{"compound": "Pb6SSeTe4", "space_group": "Cm", "system": "-3% biaxial strain in (100), no Poisson relaxation", "method": "r²SCAN", "energy relative to the unstrained structure [meV atom⁻¹]": 21.14, "average in-plane stress (tensile positive) [GPa]": -3.962}
{"compound": "Ba2SnTe3", "space_group": "C2/c", "system": "ε_biax = +1.5% in the (001) plane", "method": "MACE-MPA-0 (machine-learned potential)", "energy relative to the unstrained structure [meV atom⁻¹]": 3.071, "average in-plane stress (tensile positive) [GPa]": 0.781}
{"compound": "MgSiO3 post-perovskite", "space_group": "Cmcm", "system": "-1.2% uniaxial strain along [100]", "method": "CHGNet 0.3.0 (machine-learned potential)", "energy relative to the unstrained structure [meV atom⁻¹]": 1.457, "σ_uniaxial (tensile > 0) [GPa]": -4.669}
{"compound": "CuAl2-type AgIn2", "system": "+1.5% [001] uniaxial strain", "method": "HSE", "remark": "doubtful: the k-mesh, or the interpolation on it, may be too coarse", "energy relative to the unstrained structure [meV atom⁻¹]": 0.573, "σ_uniaxial (tensile > 0) [GPa]": 0.360}